Calculated properties

According to r2SCAN meta-GGA, LiYTi2O6 in R3 (remark: doubtful) has a hole mass (harmonic mean over directions) of 6.263 m_e.
At the HISS level, monoclinic Br5 Mn1 Sc1 in C2/c (remark: doubtful) shows a hole mass (harmonic mean over directions) of 1.278 m_e.
According to DFT (PBEsol), LiLuNiSn in F-43m has a hole mass (harmonic mean over directions) of 0.284 m_e, a shear modulus (Hill average) of 70.64 GPa, a Young's modulus (Hill average) of 171.9 GPa, an elastic constant C11 of 175.7 GPa and an elastic constant C12 of 63.79 GPa.
According to mBJ, orthorhombic ordered Al₀.₆₂₅Ga₀.₃₇₅N in C222 (remark: doubtful) has a hole mass (harmonic mean over directions) of 0.645 m_e.
According to DFT (PBEsol), NaAcPb2S4 in Cccm (remark: doubtful) has a hole mass (harmonic mean over directions) of 1.066 m_e.
According to r2SCAN meta-GGA, orthorhombic ordered Zr₀.₅Ti₀.₅O₂ in Pmmm ([010] axis strained by +2.4%, remaining dimensions unchanged) has a hole mass (harmonic mean over directions) of 2.404 m_e, an energy relative to the unstrained cell of 8.510 meV/atom and a uniaxial stress, positive in tension of 9.840 GPa.
At the DFT (PBEsol) level, tetragonal Sb2 Se1 Sr4 in I4/mmm shows a hole mass (harmonic mean over directions) of 0.232 m_e.
At the DFT-LDA level, rhombohedral Li7 O6 Ta1 in R3 (+0.5% biaxial strain parallel to (101̄0)) (remark: doubtful: the differences between the cells may be largely numerical noise or rounding) shows a hole mass (harmonic mean over directions) of 1.178 m_e.